Computed values

Within PET-OMat-S (machine-learned potential), Zr$_2$TiRh [P4/mmm, no. 123] is found to have an average volume per atom of 19 Å^3/atom.
RuCu$_4$ [I4/mmm, no. 139] was studied in PET-MAD-S 1.6 (machine-learned potential), where its average volume per atom equals 12 Å^3/atom.
Within r2SCAN+rVV10, MgSbSe2I [C2/m] (+1.6% uniaxial strain along [100], other dimensions held) is found to have a computed bandgap energy of 1.5 eV.
CsNaSn$_2$O$_3$ [C2, no. 5] was studied in MACE-MPA-0 (machine-learned potential) (remark: without LO-TO splitting), where its top zone-centre optical mode equals 566 1/cm.
Nb$_8$NiRu$_3$ [C2/m, no. 12] was studied in DFT-PBEsol (remark: doubtful: it relaxed to a cell whose proportions differ from the given one's by over 8%), where its average volume per atom equals 16 Å^3/atom.
Within DFT-HSE06, AgBiOSe [P4/nmm, no. 129] is found to have an average volume per atom of 19 Å^3/atom.
TaVNi2Al2 [P-4m2] was studied in DFT (LDA), where its G$_{Hill}$ equals 85.44 GPa, its modulus of elasticity (Hill average) equals 220.1 GPa, its C11 equals 287.8 GPa, its C12 equals 119.4 GPa, its C13 equals 111.2 GPa and its C33 equals 295.4 GPa.
MnAu$_2$Ga [Fm$\bar{3}$m, no. 225] (+1.2% axial strain in the [110] direction) was studied in DFT-HSE06 (remark: doubtful: the k-mesh, or the interpolation on it, may be too coarse), where its energy difference ΔE with respect to the unstrained lattice equals -0.903 meV/atom and its uniaxial stress σ (positive in tension) equals -0.303 GPa.
Within r2SCAN+D3(BJ), SrSb$_2$Sc$_2$O$_7$ [R32, no. 155] is found to have an orientationally averaged effective hole mass (harmonic average) of 1.552 mₑ.
Within PET-MAD-S 1.6 (machine-learned potential), Mg$_3$Cu$_2$In [P4/mmm, no. 123] (+0.75% isotropic strain within the (001) plane) (remark: without LO-TO splitting) is found to have a top zone-centre optical mode of 284 1/cm.
Within SevenNet-0 (machine-learned potential), CaMgPt$_2$Al [I$\bar{4}$m2, no. 119] is found to have a bulk elastic modulus of 100 GPa.
Within DFT-HSE06, CaZrN$_2$ [R$\bar{3}$m, no. 166] is found to have a computed bandgap energy of 1.4 eV.